Relaxed structures from a DFT study of interstitial H near the interface of HfSiO4 on Si(001)

They can include metastable forms and reference structures, such as a clean host or a free molecule. Learned potentials proposed many of the starting structures, and made any amorphous part.

A periodic cell (H9Hf38O176Si246, charge +1), relaxed in HSE06:
469
Lattice="10.8885 10.8885 0 -10.8885 10.8885 0 -1.2979 0.0441 32.6726" pbc="T T T"
O 1.182 3.942 0.09
O 3.599 6.834 0.093
O 1.192 14.822 0.096
O 3.601 17.712 0.103
O -1.637 12.319 0.164
O 9.243 12.322 0.158
Si 4.825 5.784 0.432
Si 4.826 16.662 0.44
Si 0.239 5.235 0.465
Si -5.26 10.251 0.451
Si 5.617 10.252 0.451
Si 0.248 16.115 0.467
Si -3.461 8.662 0.64
Si 7.413 8.662 0.629
Si -2.777 13.395 0.631
Si 8.103 13.396 0.63
Si 2.547 7.936 0.726
Si -0.535 11.238 0.707
Si 10.344 11.239 0.697
Si 2.549 18.818 0.727
Si 2.267 2.895 0.75
Si 2.274 13.775 0.764
Si -1.568 4.188 1.734
Si -1.563 15.076 1.736
Si -4.439 6.876 1.795
Si 6.445 6.88 1.796
Si -4.4 12.132 1.762
Si 6.483 12.133 1.762
Si 3.837 4.167 1.888
Si -7.045 9.533 1.853
Si 3.841 9.531 1.861
Si -1.704 9.579 1.896
Si 9.169 9.58 1.877
Si 3.844 15.044 1.907
Si 1.031 1.424 2.046
Si 1.103 6.734 2.062
Si 1.04 12.305 2.062
Si 1.106 17.618 2.064
Si -3.004 5.495 3.095
Si -5.691 13.599 3.124
Si -3.003 16.384 3.091
Si -0.331 8.181 3.228
Si -8.426 10.892 3.217
Si 2.469 10.885 3.239
Si 5.19 13.574 3.153
Si -0.356 19.061 3.199
Si -0.317 2.856 3.292
Si -5.766 8.155 3.275
Si 5.122 8.154 3.284
Si -3.034 10.924 3.287
Si 7.847 10.921 3.281
Si -0.313 13.743 3.296
Si 2.507 5.436 3.382
Si 2.507 16.319 3.391
Si -7.097 12.32 4.53
Si -4.327 14.98 4.492
Si 6.562 14.975 4.494
Si 1.04 20.43 4.526
Si -1.699 6.823 4.564
Si -4.392 9.528 4.614
Si 1.082 9.526 4.572
Si 6.497 9.536 4.619
Si -1.665 12.32 4.607
Si 3.81 12.274 4.577
Si 9.214 12.323 4.596
Si -1.702 17.711 4.564
Si 1.076 4.116 4.677
Si 3.821 6.831 4.697
Si 1.082 14.993 4.688
Si 3.833 17.72 4.695
Si -0.271 10.924 5.916
Si 10.599 10.924 5.91
Si -5.726 10.987 5.892
Si -5.67 16.321 5.938
Si 5.211 16.305 5.946
Si 2.355 19.066 5.922
Si 2.443 2.727 5.974
Si -0.312 5.499 5.961
Si -3.016 8.18 5.97
Si 2.423 8.2 5.989
Si 7.86 8.171 5.962
Si 5.145 10.913 5.962
Si 2.444 13.595 5.98
Si -3.012 13.666 5.953
Si 7.871 13.66 5.958
Si -0.317 16.38 5.957
Si -7.331 9.793 7.111
Si 1.059 1.373 7.314
Si -1.63 4.1 7.322
Si -4.284 6.727 7.327
Si 1.056 6.839 7.32
Si -1.623 9.552 7.28
Si 3.789 9.562 7.34
Si 9.245 9.554 7.274
Si 1.077 12.243 7.335
Si -4.372 12.295 7.306
Si 6.517 12.279 7.299
Si -7.065 14.99 7.293
Si -1.651 15.008 7.332
Si 3.825 14.968 7.299
Si -4.358 17.689 7.341
Si 1.039 17.726 7.327
H -6.307 8.822 7.851
Si 2.445 5.468 8.637
Si -2.994 10.906 8.625
Si 7.882 10.903 8.638
Si 2.44 16.342 8.623
Si -0.282 2.738 8.687
Si -2.952 5.416 8.741
Si -0.284 8.203 8.672
Si 5.153 8.178 8.684
Si 2.433 10.904 8.716
Si -5.717 13.65 8.667
Si -0.285 13.627 8.676
Si 5.174 13.627 8.672
Si -2.998 16.349 8.716
Si -0.306 19.094 8.666
Si -8.503 10.952 8.755
Si -5.508 7.947 8.912
Si -1.669 1.363 10.018
Si 1.115 4.107 10.012
Si -1.615 6.844 10.048
Si 3.775 6.817 10.035
Si 6.541 9.545 10.024
Si -7.049 12.299 10.033
Si -1.67 12.261 10.02
Si 3.824 12.282 10.031
Si 1.103 14.996 10.014
Si -1.639 17.737 10.044
Si -4.37 4.073 10.067
Si -7.147 6.758 10.087
Si -9.836 9.512 10.06
Si 1.07 9.527 10.058
Si -4.285 9.572 10.081
Si -4.375 14.985 10.064
Si -3.03 2.687 11.421
Si -5.731 5.439 11.43
Si -0.239 5.477 11.369
Si -8.467 8.171 11.44
Si -2.966 8.172 11.45
Si 2.427 8.164 11.427
Si -11.206 10.893 11.378
Si -5.709 10.921 11.389
Si -0.314 10.894 11.371
Si 5.186 10.918 11.376
Si -3.037 13.588 11.412
Si -8.392 13.668 11.386
Si 2.494 13.666 11.379
Si -5.747 16.361 11.401
Si -0.253 16.372 11.359
Si -3.004 19.077 11.416
Si -9.782 12.264 12.625
Si 1.104 12.267 12.623
Si -1.635 4.111 12.652
Si -7.052 9.552 12.721
Si 3.836 9.553 12.71
Si -1.639 15.003 12.651
Si -4.387 6.825 12.769
Si 1.081 6.797 12.815
Si -1.636 9.56 12.809
Si -4.395 12.242 12.837
Si 6.489 12.232 12.837
Si -7.051 15.009 12.82
Si 3.83 14.989 12.835
Si -4.393 17.719 12.756
Si 1.069 17.681 12.814
Si -1.658 20.44 12.792
Si -0.229 2.753 13.921
Si -0.231 13.644 13.918
Si -3.024 5.394 14.038
Si -8.442 10.93 13.998
Si 2.448 10.929 13.992
Si -3.031 16.289 14.029
Si -5.714 8.239 14.141
Si 5.171 8.242 14.134
Si -0.319 19.055 14.148
Si 2.477 5.471 14.198
Si -0.305 8.164 14.158
Si -3.042 10.857 14.203
Si 7.846 10.854 14.202
Si -5.731 13.632 14.232
Si 5.16 13.621 14.24
Si 2.474 16.36 14.198
Si -1.58 1.442 15.273
Si -1.579 12.334 15.274
Si 1.061 4.035 15.402
Si -1.793 6.822 15.421
Si -9.735 9.552 15.375
Si 1.161 9.556 15.379
Si 1.058 14.924 15.403
Si -1.798 17.71 15.416
Si -7.029 6.869 15.54
Si 3.863 6.871 15.538
Si -7.214 12.273 15.494
Si 3.671 12.266 15.497
Si -4.275 4.067 15.562
Si -4.274 14.959 15.557
Si -4.362 9.486 15.679
Si 6.525 9.484 15.677
Si -0.492 5.299 16.571
Si -11.021 11.071 16.565
Si -0.132 11.072 16.566
Si -0.495 16.191 16.569
Si -5.256 5.87 16.694
Si -5.256 16.759 16.694
Si -2.522 2.96 16.788
Si -8.151 8.53 16.813
Si 2.742 8.528 16.816
Si -5.992 10.788 16.817
Si 4.898 10.785 16.82
Si -2.524 13.851 16.787
Si -3.555 7.538 16.881
Si -8.883 13.323 16.869
Si 2.005 13.323 16.869
Si -3.556 18.427 16.88
O -1.517 4.193 17.22
O -1.519 15.085 17.219
O -9.987 12.143 17.306
O 0.899 12.147 17.309
O -7.046 9.644 17.5
O 3.847 9.641 17.509
H -0.901 10.328 17.592
H -0.9 21.215 17.593
O 0.315 6.178 17.664
O 0.312 17.071 17.661
O -2.679 2.05 18.097
H -5.64 5.505 18.079
O -5.537 11.696 18.106
O 5.353 11.697 18.107
O -2.681 12.942 18.096
H -5.639 16.39 18.078
O -8.817 8.211 18.267
O 2.073 8.207 18.268
O -8.542 13.85 18.355
O 2.348 13.852 18.354
O -3.249 7.535 18.487
O -3.247 18.423 18.486
Hf 0.586 7.167 19.301
Hf 0.585 18.056 19.3
O -7.735 11.538 19.619
O 3.154 11.538 19.619
Si -6.104 11.891 19.604
Si 4.785 11.891 19.605
O -0.972 8.562 19.766
O -11.212 11.339 19.827
O -0.325 11.339 19.826
O -0.972 19.451 19.766
Hf -7.693 9.425 19.903
Hf 3.197 9.424 19.9
Hf -2.056 1.726 19.959
O -1.074 5.888 20.008
Hf -2.057 12.615 19.958
Hf -9.365 13 19.999
Hf 1.525 13 19.998
O -1.073 16.777 20.007
O -6.737 7.74 20.064
O 4.151 7.739 20.069
O -0.114 3.263 20.157
O -5.802 13.343 20.216
O 5.088 13.343 20.217
O -0.114 14.152 20.157
O -6.546 15.946 20.25
O 4.344 15.946 20.25
O 1.953 6.258 20.308
O -9.62 9.22 20.326
O 1.269 9.221 20.323
O -3.392 11.288 20.305
O 7.498 11.287 20.306
O 1.954 17.147 20.305
O -2.559 3.643 20.445
Hf -2.644 7.295 20.363
O -2.558 14.532 20.445
Hf -2.645 18.183 20.362
Si -0.23 9.846 20.497
O -5.692 10.544 20.475
O 5.197 10.544 20.475
Si -0.23 20.734 20.498
Si -1.173 4.394 20.723
Si 3.519 6.381 20.724
Si -1.172 15.282 20.723
Si 3.52 17.271 20.721
Si -6.636 14.518 21.003
Si 4.253 14.519 21.003
O -8.176 14.074 21.089
O 2.713 14.075 21.089
O -3.298 8.991 21.267
O 7.59 8.99 21.266
Si -4.27 10.367 21.443
Si 6.618 10.367 21.443
O -3.834 6.234 21.66
O -3.833 17.122 21.659
O -9.503 11.844 21.885
O 1.386 11.844 21.884
O -1.562 1.657 22.105
O -7.724 9.769 22.054
O 3.165 9.769 22.053
O -0.618 9.908 22.057
O -1.562 12.546 22.104
O -0.619 20.797 22.058
O -0.933 4.739 22.295
O -7.268 6.602 22.297
O 3.621 6.599 22.3
O -1.597 7.366 22.341
O -0.931 15.628 22.295
O -1.597 18.254 22.341
O -5.977 14.77 22.494
O 4.911 14.771 22.495
O -5.153 9.249 22.608
O 5.736 9.248 22.608
Si -8.229 11.189 22.716
Si 2.66 11.189 22.715
O -3.973 11.456 22.658
O 6.916 11.456 22.658
O -7.07 12.249 22.929
O 3.819 12.249 22.929
Si -2.87 12.558 23.122
Si 8.018 12.557 23.124
Si -1.229 6.044 23.217
Hf -3.543 8.007 23.192
Si -1.228 16.932 23.217
Hf -3.542 18.895 23.192
Hf -4.327 5.04 23.327
Hf -6.754 8.198 23.337
Hf 4.134 8.198 23.336
Hf -11.079 11.283 23.311
Hf -0.189 11.283 23.31
Hf -4.327 15.929 23.326
O -3.546 3.111 23.367
O -3.545 14 23.366
O -5.151 6.967 23.893
O 5.738 6.966 23.892
O -8.802 7.994 24.034
O 2.087 7.993 24.033
O -2.637 5.91 24.052
O -9.052 10.902 24.095
O 1.837 10.902 24.094
O -2.636 16.798 24.051
O 0.044 6.193 24.172
Hf -6.328 13.582 24.199
Hf 4.561 13.581 24.199
O 0.044 17.082 24.173
O -1.982 11.885 24.348
O 8.906 11.884 24.35
O -3.038 9.133 24.662
O 7.851 9.132 24.662
Si 1.336 6.823 24.885
Si 1.337 17.712 24.885
O -0.242 10.032 24.952
O -5.226 12.212 25.021
O 5.663 12.212 25.021
O -0.242 20.92 24.953
O -5.266 4.387 25.162
O 2.429 5.67 25.225
O -6.93 9.219 25.18
O 3.96 9.219 25.178
O -5.266 15.275 25.161
O 2.429 16.558 25.224
O -7.884 14.016 25.331
O 3.005 14.015 25.332
Hf -9.16 9.44 25.722
Hf 1.73 9.439 25.722
Hf -2.035 10.322 25.798
Hf 8.853 10.321 25.799
Si 2.52 4.394 26.214
O 0.949 7.687 26.195
Si 2.521 15.283 26.214
O 0.951 18.575 26.196
Si -4.985 11.997 26.579
Si 5.903 11.996 26.579
Si -6.376 9.287 26.704
Si 4.512 9.286 26.703
O 1.069 4.273 26.943
O -3.454 11.565 26.916
O 7.433 11.563 26.918
O 1.069 15.162 26.942
O -1.072 1.178 26.963
O -1.071 12.067 26.962
O -5.257 8.181 27.08
O 5.633 8.183 27.079
O -5.843 10.749 27.083
O 5.043 10.75 27.083
Hf -5.18 4.432 27.208
O -9.701 10.64 27.211
O 1.187 10.641 27.211
Hf -5.179 15.321 27.207
O -5.252 13.395 27.306
O 5.637 13.394 27.306
O -1.918 9.184 27.415
O -7.302 15.501 27.448
O 3.587 15.502 27.449
O -1.917 20.071 27.416
O -7.741 9.122 27.538
O 3.147 9.12 27.535
O -3.267 4.728 27.74
O -3.266 15.617 27.739
Si -10.693 11.667 27.825
Si 0.196 11.667 27.825
O -9.772 12.904 28.407
O 1.117 12.904 28.405
O -5.713 6.15 28.646
Si -5.107 7.659 28.631
Si 5.782 7.66 28.63
O -5.713 17.039 28.642
Hf -2.492 11.99 28.676
Hf 8.396 11.989 28.677
Hf 0.588 4.096 28.783
Hf 0.589 14.984 28.782
O -1.33 3.214 28.884
Si -2.428 8.9 28.91
O -1.329 14.103 28.883
Si -2.428 19.788 28.911
Si -2.25 4.602 28.987
O -3.524 7.697 29.005
Si -2.25 15.491 28.986
O -3.524 18.584 29.005
O -0.93 5.609 29.071
O -7.366 11.734 29.08
O 3.52 11.734 29.08
O -0.93 16.498 29.07
O -11.489 11.194 29.19
O -0.6 11.196 29.19
O -3.052 10.276 29.475
O 7.837 10.274 29.476
O 1.606 5.715 29.649
O -6.004 8.564 29.601
O 4.884 8.563 29.6
Si -8.595 12.585 29.585
Si 2.293 12.585 29.585
O -5.639 14.708 29.557
O 5.249 14.707 29.555
O 1.607 16.604 29.648
Hf 3.673 5.044 29.7
Hf -7.554 9.781 29.677
Hf 3.333 9.781 29.676
Hf 3.673 15.931 29.703
O -1.101 8.51 29.829
O -3.716 12.971 29.788
O 7.171 12.97 29.789
O -1.101 19.397 29.83
O -9.291 8.783 29.934
O 1.595 8.786 29.932
O -8.493 14.197 29.892
O 2.395 14.198 29.892
O -3.169 4.555 30.331
O -3.168 15.444 30.33
Si -4.341 3.404 30.431
Hf 0.161 7.017 30.4
Si -4.34 14.294 30.431
Hf 0.162 17.903 30.399
O -9.327 11.559 30.615
O 1.559 11.564 30.617
Hf -10.71 10.101 30.743
Hf 0.178 10.104 30.745
O 3.965 5.395 31.592
O -7.047 10.265 31.581
O 3.833 10.266 31.58
O 3.963 16.274 31.598
O -0.954 6.106 31.738
O -0.944 16.986 31.741
H -4.329 8.303 31.948
H 6.542 8.303 31.936
O -4.764 14.082 31.969
O 6.119 14.085 31.967
O 0.403 8.425 32.062
O -11.93 10.786 32.07
O -1.038 10.785 32.077
O 0.406 19.311 32.064
H -9.23 13.124 32.324
H 1.673 13.116 32.342

A periodic cell (H9Hf38O176Si246, net moment 1 μB), relaxed in HSE06:
469
Lattice="10.8885 10.8885 0 -10.8885 10.8885 0 -1.2979 0.0441 32.6726" pbc="T T T"
O 1.174 3.946 0.085
O 3.594 6.845 0.077
O 1.189 14.824 0.093
O 3.593 17.714 0.094
O -1.638 12.325 0.16
O 9.24 12.329 0.153
Si 4.817 5.794 0.432
Si 4.821 16.667 0.445
Si 0.233 5.238 0.469
Si -5.263 10.255 0.457
Si 5.61 10.258 0.454
Si 0.246 16.116 0.472
Si -3.466 8.665 0.644
Si 7.402 8.667 0.626
Si -2.779 13.397 0.634
Si 8.1 13.4 0.633
Si 2.543 7.941 0.728
Si -0.539 11.243 0.708
Si 10.34 11.244 0.697
Si 2.547 18.821 0.731
Si 2.261 2.901 0.751
Si 2.271 13.779 0.767
Si -1.574 4.192 1.739
Si -1.567 15.079 1.739
Si -4.446 6.883 1.802
Si 6.44 6.884 1.797
Si -4.403 12.139 1.763
Si 6.478 12.138 1.764
Si 3.833 4.177 1.882
Si -7.049 9.537 1.857
Si 3.835 9.537 1.864
Si -1.708 9.584 1.897
Si 9.16 9.582 1.869
Si 3.838 15.048 1.911
Si 1.029 1.425 2.047
Si 1.099 6.738 2.064
Si 1.036 12.309 2.064
Si 1.099 17.622 2.065
Si -3.009 5.499 3.1
Si -5.7 13.61 3.117
Si -3.006 16.389 3.094
Si -0.336 8.184 3.23
Si -8.428 10.896 3.223
Si 2.464 10.89 3.244
Si 5.188 13.58 3.157
Si -0.365 19.07 3.192
Si -0.32 2.858 3.294
Si -5.771 8.161 3.285
Si 5.118 8.158 3.286
Si -3.04 10.928 3.289
Si 7.845 10.924 3.28
Si -0.317 13.746 3.301
Si 2.503 5.44 3.383
Si 2.504 16.328 3.394
Si -7.091 12.325 4.527
Si -4.331 14.982 4.491
Si 6.557 14.981 4.501
Si 1.035 20.426 4.523
Si -1.704 6.828 4.57
Si -4.397 9.538 4.623
Si 1.078 9.529 4.577
Si 6.496 9.539 4.62
Si -1.67 12.322 4.61
Si 3.807 12.279 4.581
Si 9.211 12.324 4.6
Si -1.701 17.716 4.563
Si 1.075 4.117 4.681
Si 3.818 6.833 4.7
Si 1.081 14.999 4.691
Si 3.822 17.729 4.704
Si -0.277 10.925 5.922
Si 10.603 10.928 5.909
Si -5.744 10.99 5.891
Si -5.672 16.32 5.94
Si 2.35 19.09 5.92
Si 2.44 2.723 5.973
Si -0.316 5.499 5.962
Si -3.027 8.179 5.974
Si 2.42 8.202 5.991
Si 7.861 8.174 5.963
Si 5.144 10.917 5.963
Si 2.444 13.602 5.985
Si -3.018 13.666 5.957
Si 7.871 13.665 5.96
Si 5.211 16.318 5.951
Si -0.314 16.387 5.962
Si -7.361 9.825 7.08
Si 1.051 1.382 7.32
Si -1.635 4.107 7.33
Si -4.292 6.737 7.341
Si 1.053 6.839 7.322
Si -1.632 9.552 7.284
Si 3.788 9.563 7.342
Si 9.248 9.557 7.274
Si 1.076 12.245 7.336
Si -4.377 12.286 7.302
Si 6.518 12.283 7.301
Si -7.068 14.987 7.292
Si -1.65 15.009 7.33
Si 3.826 14.978 7.304
Si -4.357 17.689 7.341
Si 1.051 17.733 7.324
H -6.394 8.862 7.978
Si 2.444 5.466 8.636
Si -3.004 10.901 8.634
Si 7.885 10.905 8.637
Si 2.448 16.355 8.633
Si -0.29 2.746 8.68
Si -2.96 5.426 8.731
Si -0.288 8.203 8.674
Si 5.154 8.178 8.684
Si 2.433 10.906 8.718
Si -8.513 10.964 8.727
Si -5.719 13.642 8.665
Si -0.284 13.628 8.681
Si 5.176 13.633 8.675
Si -2.996 16.349 8.716
Si -0.297 19.097 8.665
Si -5.482 7.921 8.947
Si -1.667 1.367 10.018
Si 1.112 4.106 10.012
Si -1.621 6.844 10.049
Si 3.775 6.815 10.034
Si 6.545 9.545 10.023
Si -7.054 12.285 10.025
Si -1.67 12.255 10.019
Si 3.826 12.285 10.032
Si 1.111 14.998 10.013
Si -1.633 17.738 10.04
Si -4.367 4.08 10.068
Si -7.118 6.746 10.102
Si -9.82 9.518 10.051
Si -4.275 9.548 10.091
Si 1.069 9.526 10.058
Si -4.374 14.979 10.059
Si -3.03 2.688 11.418
Si -5.732 5.428 11.443
Si -0.239 5.479 11.366
Si -8.457 8.165 11.428
Si 2.428 8.163 11.426
Si -11.2 10.889 11.369
Si -5.701 10.914 11.378
Si -0.313 10.891 11.376
Si 5.189 10.918 11.377
Si -3.035 13.584 11.411
Si -8.388 13.663 11.378
Si 2.499 13.666 11.384
Si -5.744 16.358 11.398
Si -0.247 16.372 11.358
Si -2.999 19.076 11.413
Si -2.957 8.176 11.459
Si -9.778 12.261 12.619
Si 1.108 12.264 12.623
Si -1.635 15 12.647
Si -1.634 4.11 12.652
Si -7.046 9.548 12.713
Si 3.839 9.551 12.709
Si -4.382 6.822 12.767
Si 1.083 6.795 12.817
Si -1.623 9.551 12.823
Si -4.393 12.234 12.834
Si 6.493 12.231 12.839
Si -7.049 15.003 12.815
Si 3.842 14.976 12.849
Si -4.389 17.716 12.752
Si 1.08 17.682 12.81
Si -1.651 20.439 12.788
Si -0.225 2.75 13.916
Si -0.227 13.642 13.917
Si -3.021 5.393 14.04
Si -8.436 10.926 13.991
Si 2.452 10.926 13.994
Si -3.027 16.287 14.026
Si -5.71 8.236 14.138
Si 5.176 8.24 14.132
Si -0.311 19.053 14.145
Si 2.482 5.467 14.194
Si -0.292 8.163 14.173
Si -3.034 10.854 14.204
Si 7.853 10.85 14.2
Si -5.726 13.626 14.227
Si 2.479 16.355 14.197
Si 5.164 13.607 14.254
Si -1.574 1.44 15.273
Si -1.572 12.331 15.276
Si 1.064 4.031 15.399
Si -1.786 6.817 15.426
Si -9.729 9.552 15.373
Si 1.173 9.555 15.391
Si 1.062 14.921 15.402
Si -1.792 17.708 15.413
Si -7.022 6.866 15.538
Si 3.869 6.865 15.536
Si -7.211 12.268 15.491
Si 3.674 12.254 15.506
Si -4.269 4.063 15.565
Si -4.271 14.955 15.552
Si -4.359 9.483 15.678
Si 6.529 9.481 15.676
Si -0.487 5.292 16.573
Si -11.014 11.07 16.567
Si -0.123 11.074 16.573
Si -0.493 16.186 16.567
Si -5.251 5.867 16.695
Si -5.25 16.755 16.691
Si -2.518 2.957 16.787
Si -8.146 8.525 16.809
Si 2.754 8.521 16.819
Si -5.989 10.785 16.816
Si 4.903 10.777 16.826
Si -2.521 13.85 16.784
Si -3.552 7.536 16.88
Si -8.878 13.321 16.866
Si 2.011 13.323 16.871
Si -3.551 18.423 16.877
O -1.508 4.185 17.227
O -1.518 15.084 17.224
O -9.982 12.143 17.317
O 0.901 12.151 17.33
O -7.043 9.642 17.51
O 3.859 9.629 17.531
H -0.895 10.328 17.596
H -0.891 21.213 17.594
O 0.322 6.165 17.672
O 0.313 17.066 17.663
O -2.678 2.049 18.098
H -5.634 5.505 18.081
O -5.536 11.696 18.107
O 5.359 11.694 18.111
O -2.68 12.943 18.097
H -5.632 16.389 18.077
O -8.811 8.206 18.268
O 2.084 8.195 18.273
O -8.536 13.85 18.354
O 2.357 13.855 18.356
O -3.248 7.533 18.491
O -3.245 18.42 18.487
Hf 0.59 7.163 19.3
Hf 0.587 18.054 19.296
O -7.734 11.536 19.62
O 3.156 11.536 19.62
Si -6.104 11.889 19.603
Si 4.787 11.889 19.606
O -0.968 8.558 19.767
O -11.211 11.339 19.827
O -0.324 11.338 19.827
O -0.97 19.448 19.767
Hf -7.692 9.42 19.885
Hf 3.201 9.419 19.887
Hf -2.056 1.725 19.956
O -1.074 5.886 20.011
Hf -2.056 12.615 19.954
Hf -9.365 12.995 19.988
Hf 1.524 12.995 19.987
O -1.072 16.775 20.009
O -6.737 7.737 20.072
O 4.152 7.735 20.087
O -0.114 3.261 20.157
O -5.801 13.34 20.218
O 5.088 13.341 20.221
O -0.114 14.149 20.154
O 1.95 6.257 20.321
O -9.617 9.222 20.32
O 1.273 9.225 20.317
O -3.389 11.286 20.305
O 7.501 11.285 20.308
O -6.55 15.943 20.255
O 4.341 15.943 20.254
O 1.952 17.145 20.308
O -2.558 3.641 20.448
Hf -2.643 7.293 20.36
O -2.557 14.531 20.448
Hf -2.644 18.181 20.359
Si -0.226 9.844 20.495
O -5.69 10.542 20.473
O 5.199 10.543 20.476
Si -0.227 20.732 20.496
Si -1.172 4.391 20.724
Si 3.516 6.377 20.735
Si -1.17 15.28 20.722
Si 3.517 17.268 20.725
Si -6.639 14.513 21.003
Si 4.249 14.514 21.004
O -8.178 14.067 21.087
O 2.71 14.068 21.087
O -3.297 8.99 21.267
O 7.591 8.988 21.266
Si -4.269 10.366 21.441
Si 6.62 10.365 21.443
O -3.834 6.232 21.661
O -3.833 17.12 21.66
O -9.505 11.841 21.883
O 1.385 11.842 21.882
O -1.56 1.656 22.106
O -7.722 9.767 22.05
O 3.167 9.767 22.053
O -0.614 9.904 22.055
O -1.56 12.544 22.104
O -0.617 20.794 22.056
O -0.932 4.737 22.296
O -7.271 6.597 22.302
O 3.619 6.588 22.312
O -1.598 7.364 22.345
O -0.928 15.626 22.295
O -1.597 18.251 22.343
O -5.98 14.766 22.496
O 4.907 14.768 22.497
O -5.152 9.249 22.607
O 5.738 9.248 22.608
Si -8.23 11.186 22.712
Si 2.659 11.187 22.712
O -3.972 11.456 22.656
O 6.917 11.455 22.658
O -7.072 12.248 22.93
O 3.817 12.248 22.932
Si -2.869 12.557 23.121
Si 8.019 12.557 23.123
Si -1.231 6.041 23.218
Hf -3.544 8.006 23.191
Si -1.229 16.929 23.217
Hf -3.542 18.893 23.191
Hf -4.329 5.04 23.326
Hf -6.758 8.2 23.331
Hf 4.132 8.199 23.332
Hf -11.078 11.281 23.308
Hf -0.189 11.281 23.307
Hf -4.329 15.927 23.325
O -3.545 3.111 23.365
O -3.543 14 23.364
O -5.152 6.967 23.89
O 5.739 6.966 23.891
O -8.804 7.994 24.032
O 2.085 7.993 24.033
O -2.638 5.905 24.053
O -9.051 10.899 24.092
O 1.837 10.9 24.092
O -2.637 16.792 24.051
O 0.042 6.191 24.174
Hf -6.333 13.581 24.201
Hf 4.558 13.581 24.201
O 0.043 17.08 24.174
O -1.982 11.885 24.347
O 8.906 11.885 24.35
O -3.038 9.132 24.662
O 7.853 9.131 24.662
Si 1.335 6.824 24.885
Si 1.335 17.712 24.885
O -0.243 10.031 24.951
O -5.229 12.211 25.021
O 5.664 12.212 25.021
O -0.243 20.92 24.953
O -5.268 4.385 25.163
O 2.426 5.67 25.226
O -6.928 9.217 25.176
O 3.961 9.217 25.174
O -5.269 15.272 25.162
O 2.428 16.559 25.224
O -7.891 14.015 25.331
O 3.001 14.016 25.332
Hf -9.158 9.44 25.722
Hf 1.729 9.44 25.722
Hf -2.035 10.322 25.797
Hf 8.854 10.321 25.799
Si 2.517 4.394 26.216
O 0.947 7.688 26.195
Si 2.519 15.284 26.215
O 0.948 18.576 26.195
Si -4.987 11.996 26.578
Si 5.903 11.996 26.58
Si -6.379 9.285 26.702
Si 4.51 9.286 26.7
O 1.066 4.275 26.945
O -3.455 11.567 26.915
O 7.433 11.564 26.919
O 1.067 15.165 26.943
O -1.073 1.18 26.964
O -1.072 12.069 26.96
O -5.26 8.179 27.077
O 5.631 8.182 27.076
O -5.842 10.747 27.081
O 5.043 10.749 27.08
Hf -5.183 4.431 27.212
O -9.7 10.648 27.205
O 1.186 10.645 27.206
Hf -5.182 15.32 27.21
O -5.257 13.393 27.305
O 5.633 13.393 27.305
O -1.919 9.184 27.414
O -7.304 15.502 27.447
O 3.585 15.504 27.448
O -1.917 20.071 27.416
O -7.745 9.123 27.532
O 3.143 9.122 27.529
O -3.269 4.728 27.74
O -3.268 15.616 27.737
Si -10.693 11.669 27.826
Si 0.195 11.67 27.824
O -9.773 12.907 28.408
O 1.115 12.907 28.404
O -5.715 6.151 28.648
Si -5.109 7.66 28.63
Si 5.78 7.661 28.628
O -5.714 17.041 28.641
Hf -2.493 11.992 28.676
Hf 8.397 11.989 28.679
Hf 0.587 4.099 28.787
Hf 0.587 14.987 28.784
O -1.331 3.214 28.885
Si -2.428 8.901 28.91
O -1.331 14.103 28.882
Si -2.427 19.788 28.912
Si -2.252 4.602 28.989
O -3.526 7.698 29.002
Si -2.251 15.492 28.985
O -3.525 18.586 29.002
O -0.932 5.609 29.071
O -7.367 11.739 29.077
O 3.517 11.736 29.077
O -0.931 16.498 29.068
O -11.487 11.193 29.189
O -0.602 11.196 29.187
O -3.053 10.277 29.472
O 7.837 10.274 29.475
O -6.006 8.567 29.596
O 4.882 8.567 29.595
Si -8.595 12.587 29.586
Si 2.291 12.587 29.585
O -5.64 14.711 29.554
O 5.248 14.709 29.553
O 1.606 16.605 29.649
Hf 3.671 5.047 29.704
O 1.604 5.717 29.65
Hf -7.554 9.788 29.685
Hf 3.332 9.785 29.681
Hf 3.671 15.934 29.71
O -1.103 8.512 29.829
O -3.719 12.974 29.783
O 7.168 12.972 29.785
O -1.101 19.397 29.831
O -9.289 8.788 29.935
O 1.595 8.79 29.934
O -8.494 14.2 29.893
O 2.394 14.2 29.891
O -3.171 4.556 30.331
O -3.17 15.446 30.328
Si -4.343 3.405 30.432
Hf 0.161 7.021 30.409
Si -4.341 14.295 30.432
Hf 0.163 17.905 30.408
O -9.325 11.559 30.614
O 1.556 11.567 30.615
Hf -10.711 10.103 30.749
Hf 0.174 10.108 30.749
O 3.963 5.402 31.59
O -7.046 10.268 31.581
O 3.827 10.271 31.579
O 3.96 16.277 31.6
O -0.957 6.111 31.739
O -0.946 16.985 31.739
H 6.524 8.308 31.93
H -4.336 8.306 31.951
O -4.766 14.084 31.967
O 6.114 14.086 31.965
O 0.396 8.433 32.063
O -11.936 10.794 32.064
O -1.043 10.793 32.073
O 0.402 19.314 32.065
H -9.236 13.132 32.323
H 1.669 13.119 32.344
